First-principles data

Cl diffusion along the Σ = 9 (221)[1-10] symmetric tilt boundary in body-centered cubic Mo by PBEsol (remark: the same calculation in r2SCAN missed its lab check) => migration barrier of the pair of substitutional Cl and a vacancy on Mo sites (along [1-10]) 1.87 eV, migration barrier of the pair of substitutional Cl and a vacancy on Mo sites (along [11-4]) 2.25 eV, migration barrier of the Cl interstitial or interstitialcy (along [1-10]) 1.86 eV, migration barrier of the Cl interstitial or interstitialcy (along [11-4]) 2.06 eV